DFT results

Y₂BiO₂ (I4/mmm), (1 0 1) surface plane, 3.7 Å film by DFT-PBEsol -> N(E) within ~0.2 eV of E_F 0.343 states/eV per atom
WPt (P4/mmm), (110) surface, 11.6 Å film by DFT-r2SCAN -> N(E) within ~0.2 eV of E_F 0.830 states/eV per atom
AgCuAl₃ (P3m1) by DFT-PBEsol -> N(E) within ~0.2 eV of E_F 0.288 states/eV per atom, shear modulus (VRH average) 29.09 GPa, Young's modulus (Voigt–Reuss–Hill average) 79.61 GPa, second-order elastic constant C11 158.6 GPa, second-order elastic constant C12 88.03 GPa, second-order elastic constant C13 56.89 GPa
ScNi₂Si₂ (I4/mmm), (1 0 0) surface plane, 7.6 Å film by DFT-PBE -> N(E) within ~0.2 eV of E_F 0.715 states/eV per atom
α-Y, (101̄0) surface plane, 15.6 Å film by r²SCAN+rVV10 -> N(E) within ~0.2 eV of E_F 1.759 states/eV per atom
HfTaSe2Te2 (Pm), sheet, 1 layer by DFT-PBEsol -> N(E) within ~0.2 eV of E_F 0.482 states/eV per atom
Ag2CuIn (P3m1), (11-20) surface, 4.5 Å film by DFT-PBE (remark: doubtful) -> N(E) within ~0.2 eV of E_F 0.432 states/eV per atom
In₂Bi (P6₃/mmc) by DFT-PBE (remark: doubtful) -> N(E) within ~0.2 eV of E_F 0.434 states/eV per atom
TiPtSe3Te (Cm), sheet, 2 layers by PBE+D3(BJ) -> N(E) within ~0.2 eV of E_F 0.241 states/eV per atom
Pt₂GaSb (Pmn2₁), (1 0 0) surface plane, 7.6 Å film by DFT-PBE -> N(E) within ~0.2 eV of E_F 0.392 states/eV per atom
fluorite-type Al2Cu (Fm-3m), (110) surface, 8.1 Å film by PBEsol+D3 (remark: doubtful) -> N(E) within ~0.2 eV of E_F 0.531 states/eV per atom
SnSi (Pmma), (100) surface, 8.6 Å film, hydrogen-capped by DFT-PBEsol -> N(E) within ~0.2 eV of E_F 0.045 states/eV per atom
NbCo3 (P63/mmc), (0001) surface, 8.3 Å film by DFT-PBE -> N(E) within ~0.2 eV of E_F 1.810 states/eV per atom
FeB-type TiSi by DFT-PBEsol -> N(E) within ~0.2 eV of E_F 0.299 states/eV per atom
TaPbS₂ (P6₃/mmc), (112̄0) surface plane, 6.8 Å film by r²SCAN+SOC (remark: doubtful) -> N(E) within ~0.2 eV of E_F 0.281 states/eV per atom
HfVTe4 (P2/m), sheet, 1 layer by LDA (VWN) -> N(E) within ~0.2 eV of E_F 0.601 states/eV per atom, electron spin polarization in an energy window around E_F 53.15 %, max. atomic spin moment m_s 1.316 Bohr magnetons
Ta₂PdS₆ (C2/m), two-dimensional (2D) nanosheet, 2 layers by DFT-PBE (remark: doubtful: the k-mesh, or the interpolation on it, may be too coarse) -> N(E) within ~0.2 eV of E_F 0.144 states/eV per atom
Co₂Al (P3̄m1), (112̄0) surface plane, 5.9 Å film by DFT-PBEsol -> N(E) within ~0.2 eV of E_F 1.101 states/eV per atom, electron spin polarization in an energy window around E_F -52.83 %, max. atomic spin moment m_s 1.814 Bohr magnetons
Ta, film, in (110) orientation,, about 14 Å thick by DFT-PBE -> N(E) within ~0.2 eV of E_F 1.272 states/eV per atom
RuVO₄ (Cmmm), (1 0 0) surface plane, 6.5 Å film by DFT-PBEsol -> N(E) within ~0.2 eV of E_F 0.468 states/eV per atom
ScCu₂N₂I (P6̄m2), (112̄0) surface plane, 9.7 Å film by DFT-r2SCAN -> N(E) within ~0.2 eV of E_F 0.620 states/eV per atom
ZrAs₂ (Pnma), (0 0 1) surface plane, 13.5 Å film by DFT-PBEsol (remark: doubtful) -> N(E) within ~0.2 eV of E_F 0.109 states/eV per atom
TaMo, film, in (100) orientation,, about 10 Å thick by LDA (VWN) -> N(E) within ~0.2 eV of E_F 1.280 states/eV per atom
rock-salt TiN (Fm-3m), (110) surface, 9.0 Å film by rVV10 -> N(E) within ~0.2 eV of E_F 0.429 states/eV per atom